Calculations on CaGeTe2 (space group Pm) with r2SCAN yield a calculated largest gap near EF of 1.119 eV and a calculated gap between the highest occupied and lowest unoccupied levels of 1.119 eV.
Calculations on FeCo5 (space group P4/mmm) with r2SCAN yield a magnetic moment per atom of 2.0 μ_B/atom.
Calculations on the (100) surface plane of Zn2NBr (space group Pna2_1) (12.4-Å-thick slab) with HSE06 yield an ionisation energy of 6.3 eV.
With r2SCAN, we obtain for Sc3CoZn2 (space group P4/mmm) a magnetic moment per atom of 0.1 μ_B/atom.
Calculations on the (11-20) surface plane of Rb2RhF6 (space group P-3m1) (5.9-Å-thick slab) with HSE06 yield an electron affinity (EA) of 5.0 eV.
Calculations on the (100) surface plane of CoPtCu2 (space group I-4m2) (3.7-Å-thick slab) with PBEsol+DMFT yield a largest long-lived d-shell local moment in the paramagnetic state of 1.867 μ_B and a largest unscreened (instantaneous) d-shell local moment of 1.969 μ_B.
Calculations on Fe5Co4 (space group I4/mmm) with MACE-MPA-0 (machine-learned potential) yield a VRH shear modulus G of 96.22 GPa, a VRH Young's modulus of 250.7 GPa, an elastic constant C11 of 282.7 GPa, an elastic constant C12 of 172.7 GPa, an elastic constant C13 of 173.4 GPa and an elastic constant C33 of 301.1 GPa.
Calculations on Cr (space group Pm-3n) with r2SCAN yield an a-axis lattice constant of 4.509 Å, a D_calc of 7.533 g/cm³, a mean nearest-neighbour distance of 2.321 Å and a shortest nearest-neighbor distance of 2.255 Å. In experiments on it, a = 4.588 Å (Cr3Si type) and the density is 7.152 g/cm³ (Cr3Si type).
With rMS-RPBEl, we obtain for Pt substituting for Ir in IrNiCu2Al4 (space group Cmm2) (1 in 4) (remark: doubtful: it includes the strain energy of another functional's geometry) a substitution energy of 0.0 eV.
Calculations on Ga_V in wolframite-type InVO4 (1 in every 4 substituted) with r2SCAN yield a calculated gap between the highest occupied and lowest unoccupied levels of 0.279 eV.
With LDA, we obtain for a (111) film of Y2Ni6B (about 9 Å thick (on the ordered crystal's own axes), with La for the outermost Y) a density of states N(E) averaged over approximately EF ± 0.2 eV of 0.582 states/eV per atom.
With r²SCAN+SOC, we obtain for the (10-10) surface of MgScPt (space group P-62m) (18.4 Å film) a density of states N(E) averaged over approximately EF ± 0.2 eV of 0.686 states/eV per atom.
Calculations on Ba2LaTaO6 (space group C2/m) with r2SCAN yield an E_f of -3.4 eV/atom.
With r2SCAN, we obtain for the (11-20) surface plane of B4PAs2Sb (space group R3m) (6.8-Å-thick slab) an ionisation energy of 5.3 eV.
With SevenNet-l3i5+D3(BJ) (machine-learned potential), we obtain for F_O in GaAlO2 (space group R-3m) (1 in every 14 substituted) a substitution energy of 0.0 eV.
Calculations on Ca6Au5Cu (space group C2/m) with r2SCAN yield an a-axis lattice constant of 5.088 Å, a lattice parameter b of 15.28 Å and a cell parameter along the c axis of 7.173 Å.
Calculations on Cd_Tl in LuTlS2 (space group R-3m) (1 in every 7 substituted) with WC (remark: doubtful: it includes the strain energy of another functional's geometry) yield a substitution energy of 1.2 eV.
Calculations on Pd_Cu (site 3 of 3) in Y4CoCu3 (space group Pmm2) (1 in every 12 substituted) with HSE12s yield a density of states N(E) averaged over approximately EF ± 0.4 eV of 0.672 states/eV per atom.
Calculations on Sn substituting for In in InGa2AlAs4 (space group Pmm2) (1 in 4) with HSE06 yield a calculated largest gap near EF of 0.944 eV and a calculated gap between the highest occupied and lowest unoccupied levels of 0.000 eV.
With HSE06, we obtain for Hf_Ti (6-fold site) in Ti3Nb3Si4 (space group Amm2) (1 in every 9 substituted) (remark: doubtful: it includes the strain energy of another functional's geometry) a substitution energy of 0.1 eV.
Calculations on the (100) surface plane of SrTiIr (space group P4/nmm) (6.4-Å-thick slab) with PBEsol+DMFT yield a largest long-lived d-shell local moment in the paramagnetic state of 0.440 μ_B, a largest unscreened (instantaneous) d-shell local moment of 1.646 μ_B and a quasiparticle mass enhancement of 1.215.
With BEEF-vdW, we obtain for Ge_Si (site 5 of 10) in SnSi5 (space group P3m1) (1 in every 30 substituted) a density of states N(E) averaged over approximately EF ± 0.4 eV of 0.101 states/eV per atom.
Calculations on Hf2In (space group P2_1/m) with r2SCAN yield an a-axis lattice constant of 4.146 Å, a lattice parameter b of 4.454 Å, a cell parameter along the c axis of 7.356 Å, a D_calc of 12.02 g/cm³, a mean nearest-neighbour distance of 3.043 Å and a mean interatomic distance between hafnium and its 10 nearest neighbouring atoms of 3.116 Å.
Calculations on Zn3Se2S (space group I-4m2) with PBEsol yield a D_calc of 5.015 g/cm³, a mean nearest-neighbour distance of 2.387 Å and a mean interatomic distance between sulfur and its 4 nearest neighbouring atoms of 2.345 Å.
Calculations on the (10-11) surface of Fe3Ga2 (space group R-3m) (4.2 Å film) with PBEsol+SOC (remark: doubtful: it includes the strain energy of another functional's geometry) yield a surface energy of 1.9 J/m².
With PBEsol, we obtain for the (010) surface plane of FeSb2 (space group Pnnm) (12.9-Å-thick slab) (remark: doubtful) a work function φ of 4.7 eV.
Calculations on the (001) surface plane of YZr2Ga (space group Cmcm) (8.3-Å-thick slab) with rMS-RPBEl yield a work function φ of 3.2 eV.
With mBEEF, we obtain for Cs2PbCl2At2 (space group I4/mmm) an electron band mass of 0.37 m_e.
Calculations on FeCo3Ni3 (space group I4mm) with r2SCAN yield a density of states N(E) averaged over approximately EF ± 0.4 eV of 0.838 states/eV per atom, a spin polarization around the Fermi energy of -66.43 % and a largest local spin magnetic moment μ_spin of 2.928 μ_B.
With HSEsol, we obtain for a (110)-oriented film of Zr4N (≈11 Å thick, Zr → Ti substitution at the outermost Zr sites) a magnetic moment per atom of 0.3 μ_B/atom.
With HSE06, we obtain for Sc2CoSi2 (space group P4/mbm) a density of states N(E) averaged over approximately EF ± 0.2 eV of 0.512 states/eV per atom.
With r2SCAN, we obtain for the (100) surface of Rb2RuCl4Br2 (space group I4/mmm) (14.2 Å film) a magnetic moment per atom of 0.2 μ_B/atom.